| compound | case | functional | remark | gas pressure at 25 °C as log₁₀(p/bar) | gas pressure at 100 °C as log₁₀(p/bar) | gas pressure at 400 °C as log₁₀(p/bar) |
|---|---|---|---|---|---|---|
| excess hydrogen atom in a-TaC | mean over cells, most stable site half filled in equilibrium with ideal H2 gas | r²SCAN | not checked against measurements; the glass itself settled at a site, which makes this unsure; a learned potential made the glass | -7.4 | -4.5 | 0.6 |
| excess fluorine atom in a-WSi2 | mean over cells, most stable site half filled in equilibrium with ideal F2 gas | PBEsol on rescaled r2SCAN geometries | not checked against measurements; a cell of the glass isn't fully settled; a most stable site has a host atom moved to another place, and a lower one may have been missed; a learned potential made the glass | -76.2 | -59.2 | -29.2 |